Simulation summary

a hydrogen-like model (on r2SCAN+rVV10's band mass) gives an interstitial Na atom (Na_{i}) in Cu2HgSiTe3S in Cm (remark: a hydrogen-like estimate) an EC − ED of 0.01 eV and a deepest defect level measured from the nearest band edge of 0.01 eV.